Compound & Symmetry & Theory & Result \\
\hline
HoAgS2 & P41212 & r²SCAN & electron occupation of the 4d subshell per silver atom 9.8; VBM-referenced center of mass of the occupied Ag 4d partial DOS -3.56 eV; electron occupation of the 5d subshell per holmium atom 1.8; electron occupation of the 3p subshell per sulfur atom 4.8; VBM-referenced center of mass of the occupied S 3p partial DOS -3.06 eV \\
Nb2Ni3Rh3 & Pmmm & r²SCAN & electron occupation of the 4d subshell per niobium atom 4.1; mean energy of the filled niobium 4d states measured from the Fermi level -3.44 eV; electron occupation of the 3d subshell per nickel atom 8.8; mean energy of the filled nickel 3d states measured from the Fermi level -1.96 eV; electron occupation of the 4d subshell per rhodium atom 8.3; mean energy of the filled rhodium 4d states measured from the Fermi level -3.19 eV \\
LiTlTiO3 (lithium thallium titanium oxide) & Cmcm, orthorhombic & r²SCAN & electron occupation of the 6s subshell per thallium atom 1.8; VBM-referenced center of mass of the occupied Tl 6s partial DOS -3.45 eV; electron occupation of the 6p subshell per thallium atom 0.6; VBM-referenced center of mass of the occupied Tl 6p partial DOS -3.35 eV; electron occupation of the 3d subshell per titanium atom 2.1; VBM-referenced center of mass of the occupied Ti 3d partial DOS -3.47 eV \\
La2MnAuC (lanthanum manganese gold carbide) & P4/mmm, tetragonal & r²SCAN & electron occupation of the 5d subshell per lanthanum atom 2.2; mean energy of the filled lanthanum 5d states measured from the Fermi level -2.33 eV; electron occupation of the 4f subshell per lanthanum atom 0.2; mean energy of the filled lanthanum 4f states measured from the Fermi level -1.96 eV; electron occupation of the 3d subshell per manganese atom 5.5; mean energy of the filled manganese 3d states measured from the Fermi level -2.94 eV \\
KAlWO5 (potassium aluminum tungsten oxide) & C2/c, monoclinic & r²SCAN & electron occupation of the 2p subshell per oxygen atom 5.0; VBM-referenced center of mass of the occupied O 2p partial DOS -2.19 eV \\
IrV3Te8 & C2/m & r2SCAN+rVV10 & electron occupation of the 5p subshell per tellurium atom 4.2; mean energy of the filled tellurium 5p states measured from the Fermi level -2.91 eV \\
Ba-Mg-Ga compound BaMg2Ga & P4/nmm, tetragonal & r²SCAN & electron occupation of the 5p subshell per barium atom 6.0; mean energy of the filled barium 5p states measured from the Fermi level -13.78 eV; electron occupation of the 4s subshell per gallium atom 1.7; mean energy of the filled gallium 4s states measured from the Fermi level -5.84 eV; electron occupation of the 4p subshell per gallium atom 3.6; mean energy of the filled gallium 4p states measured from the Fermi level -1.33 eV \\
NaCaYH6 (sodium calcium yttrium hydride) & P-6, hexagonal & r²SCAN & electron occupation of the 4d subshell per yttrium atom 2.0; VBM-referenced center of mass of the occupied Y 4d partial DOS -1.28 eV; electron occupation of the 1s subshell per hydrogen atom 1.4; VBM-referenced center of mass of the occupied H 1s partial DOS -1.49 eV \\
LiSbS2 & C2/c & r²SCAN & electron occupation of the 5s subshell per antimony atom 1.8; VBM-referenced center of mass of the occupied Sb 5s partial DOS -8.88 eV; electron occupation of the 5p subshell per antimony atom 2.4; electron occupation of the 3p subshell per sulfur atom 4.8; VBM-referenced center of mass of the occupied S 3p partial DOS -3.20 eV \\
NaEuB12 & Fm-3m & r²SCAN & electron occupation of the 5d subshell per europium atom 1.3; mean energy of the filled europium 5d states measured from the Fermi level -4.73 eV; electron occupation of the 4f subshell per europium atom 6.6; mean energy of the filled europium 4f states measured from the Fermi level -0.67 eV; electron occupation of the 2p subshell per boron atom 2.4; mean energy of the filled boron 2p states measured from the Fermi level -4.06 eV \\
In5GaCl8 (indium gallium chloride) & F-43m, cubic & r2SCAN+rVV10 & electron occupation of the 3p subshell per chlorine atom 5.4; VBM-referenced center of mass of the occupied Cl 3p partial DOS -3.02 eV \\
Ca7TeBr12 & R-3, rhombohedral & r2SCAN+rVV10 & electron occupation of the 5s subshell per tellurium atom 1.8; VBM-referenced center of mass of the occupied Te 5s partial DOS -9.06 eV; electron occupation of the 5p subshell per tellurium atom 5.4; VBM-referenced center of mass of the occupied Te 5p partial DOS -0.40 eV; electron occupation of the 4p subshell per bromine atom 5.7; VBM-referenced center of mass of the occupied Br 4p partial DOS -1.76 eV \\
ScFe2Ga2C (scandium iron gallium carbide) & P4/mmm, tetragonal & r²SCAN & electron occupation of the 3d subshell per scandium atom 1.9; mean energy of the filled scandium 3d states measured from the Fermi level -2.05 eV; electron occupation of the 3d subshell per iron atom 6.7; mean energy of the filled iron 3d states measured from the Fermi level -2.93 eV; electron occupation of the 4s subshell per gallium atom 1.1; mean energy of the filled gallium 4s states measured from the Fermi level -7.65 eV \\
LiCuHg2Br6 (lithium copper mercury bromide) & P1, triclinic & r2SCAN+rVV10 & electron occupation of the 3d subshell per copper atom 9.7; VBM-referenced center of mass of the occupied Cu 3d partial DOS -1.11 eV; electron occupation of the 5d subshell per mercury atom 10; VBM-referenced center of mass of the occupied Hg 5d partial DOS -6.37 eV; electron occupation of the 4p subshell per bromine atom 5.5; VBM-referenced center of mass of the occupied Br 4p partial DOS -2.50 eV \\
Ru3AlGe2 (ruthenium aluminum germanide) & P4/mmm, tetragonal & r²SCAN & electron occupation of the 4d subshell per ruthenium atom 7.6; mean energy of the filled ruthenium 4d states measured from the Fermi level -2.47 eV; electron occupation of the 3p subshell per aluminum atom 2.0; mean energy of the filled aluminum 3p states measured from the Fermi level -4.06 eV; electron occupation of the 4s subshell per germanium atom 1.2; mean energy of the filled germanium 4s states measured from the Fermi level -9.80 eV \\
La-Rh-Zn-Sn compound La2Rh4ZnSn3 & P-4m2, tetragonal & r²SCAN & electron occupation of the 5d subshell per lanthanum atom 2.0; mean energy of the filled lanthanum 5d states measured from the Fermi level -2.44 eV; electron occupation of the 4f subshell per lanthanum atom 0.2; mean energy of the filled lanthanum 4f states measured from the Fermi level -1.70 eV; electron occupation of the 4d subshell per rhodium atom 8.5; mean energy of the filled rhodium 4d states measured from the Fermi level -2.41 eV \\
Rb2RaBr4 (rubidium radium bromide) & I-42d, tetragonal & r2SCAN+rVV10 & electron occupation of the 4p subshell per rubidium atom 6.0; VBM-referenced center of mass of the occupied Rb 4p partial DOS -8.94 eV; electron occupation of the 4p subshell per bromine atom 5.8; VBM-referenced center of mass of the occupied Br 4p partial DOS -0.84 eV \\
C4H8Br2N4Zn & P21/c & r2SCAN+rVV10 & electron occupation of the 1s subshell per hydrogen atom 0.6; VBM-referenced center of mass of the occupied H 1s partial DOS -5.05 eV; electron occupation of the 4p subshell per bromine atom 5.7; VBM-referenced center of mass of the occupied Br 4p partial DOS -0.64 eV \\
La2Ge3Si & Fmmm, orthorhombic & r²SCAN & electron occupation of the 5d subshell per lanthanum atom 2.1; mean energy of the filled lanthanum 5d states measured from the Fermi level -2.45 eV; electron occupation of the 4f subshell per lanthanum atom 0.2; mean energy of the filled lanthanum 4f states measured from the Fermi level -1.43 eV; electron occupation of the 4s subshell per germanium atom 1.4; mean energy of the filled germanium 4s states measured from the Fermi level -8.69 eV \\
Cu6MgOF11 & P1, triclinic & r2SCAN+U & electron occupation of the 3d subshell per copper atom 9.3; VBM-referenced center of mass of the occupied Cu 3d partial DOS -4.16 eV; electron occupation of the 2p subshell per oxygen atom 5.2; VBM-referenced center of mass of the occupied O 2p partial DOS -4.49 eV; electron occupation of the 2p subshell per fluorine atom 5.7; VBM-referenced center of mass of the occupied F 2p partial DOS -5.13 eV \\
ScHfNi2Sn2 & P3m1 & r²SCAN & electron occupation of the 3d subshell per scandium atom 1.9; mean energy of the filled scandium 3d states measured from the Fermi level -1.80 eV; electron occupation of the 5d subshell per hafnium atom 3.1; mean energy of the filled hafnium 5d states measured from the Fermi level -2.18 eV; electron occupation of the 3d subshell per nickel atom 8.9; mean energy of the filled nickel 3d states measured from the Fermi level -1.76 eV \\
Cs2Li2B2P4O15 & P-1, triclinic & r²SCAN & electron occupation of the 2p subshell per oxygen atom 5.0; VBM-referenced center of mass of the occupied O 2p partial DOS -2.98 eV \\
PdPaS3 (palladium protactinium sulfide) & P21/c, monoclinic & r²SCAN & electron occupation of the 4d subshell per palladium atom 8.9; VBM-referenced center of mass of the occupied Pd 4d partial DOS -3.37 eV; electron occupation of the 6d subshell per protactinium atom 2.6; electron occupation of the 5f subshell per protactinium atom 1.7; VBM-referenced center of mass of the occupied Pa 5f partial DOS -2.04 eV; electron occupation of the 3p subshell per sulfur atom 4.3 \\
Mn-Ta-Ga compound Mn2TaGa & P4/mmm, tetragonal & r²SCAN & electron occupation of the 4p subshell per gallium atom 2.6; mean energy of the filled gallium 4p states measured from the Fermi level -3.72 eV \\
Sr-Mg-Zn compound Sr2MgZn2 & Immm, orthorhombic & r²SCAN & electron occupation of the 3d subshell per zinc atom 10; mean energy of the filled zinc 3d states measured from the Fermi level -7.32 eV \\
C16H14Br2S2 & P1, triclinic & r2SCAN+rVV10 & electron occupation of the 2p subshell per carbon atom 3.1; electron occupation of the 1s subshell per hydrogen atom 0.7; VBM-referenced center of mass of the occupied H 1s partial DOS -5.81 eV; electron occupation of the 3p subshell per sulfur atom 4.2; VBM-referenced center of mass of the occupied S 3p partial DOS -2.40 eV; electron occupation of the 4p subshell per bromine atom 5.1 \\
CrMnRu4Ga2 & P4/mmm & r²SCAN & electron occupation of the 4s subshell per gallium atom 1.1; mean energy of the filled gallium 4s states measured from the Fermi level -6.97 eV; electron occupation of the 4p subshell per gallium atom 2.3; mean energy of the filled gallium 4p states measured from the Fermi level -3.46 eV \\
Y5Ni2Sb (yttrium nickel antimonide) & I4/mcm, tetragonal & r²SCAN & electron occupation of the 5p subshell per antimony atom 3.9; mean energy of the filled antimony 5p states measured from the Fermi level -3.17 eV \\
C26H18Mn4N20O10 & P-1, triclinic & r2SCAN+rVV10 & electron occupation of the 2p subshell per nitrogen atom 3.2; mean energy of the filled nitrogen 2p states measured from the Fermi level -6.12 eV; electron occupation of the 1s subshell per hydrogen atom 0.6; mean energy of the filled hydrogen 1s states measured from the Fermi level -7.74 eV \\
La-Cu-Ga compound La3Cu2Ga9 & Immm, orthorhombic & r²SCAN & electron occupation of the 5d subshell per lanthanum atom 2.3; mean energy of the filled lanthanum 5d states measured from the Fermi level -2.53 eV; electron occupation of the 4f subshell per lanthanum atom 0.2; mean energy of the filled lanthanum 4f states measured from the Fermi level -1.82 eV; electron occupation of the 3d subshell per copper atom 9.7; mean energy of the filled copper 3d states measured from the Fermi level -3.31 eV \\
Li2AgZnF8 (lithium silver zinc fluoride) & Cmmm, orthorhombic & r²SCAN & electron occupation of the 4d subshell per silver atom 8.7; mean energy of the filled silver 4d states measured from the Fermi level -4.82 eV; electron occupation of the 3d subshell per zinc atom 9.9; mean energy of the filled zinc 3d states measured from the Fermi level -3.68 eV; electron occupation of the 2p subshell per fluorine atom 5.6; mean energy of the filled fluorine 2p states measured from the Fermi level -2.72 eV \\
Y-Ir-In compound Y5IrIn2 & Pnma, orthorhombic & r²SCAN & electron occupation of the 4d subshell per yttrium atom 2.0; mean energy of the filled yttrium 4d states measured from the Fermi level -1.70 eV; electron occupation of the 5d subshell per iridium atom 8.1; mean energy of the filled iridium 5d states measured from the Fermi level -2.78 eV; electron occupation of the 5s subshell per indium atom 1.2; mean energy of the filled indium 5s states measured from the Fermi level -5.58 eV \\